At the r²SCAN level, the (100) surface of La2Pd2Sn in No. 127 (film thickness 3.9 Å) shows a theoretical Eg of 0.00 eV.
At the r²SCAN level, Zn17BS18 in R3m shows a unit-cell parameter a of 11.37 Å and a lattice parameter c of 18.51 Å.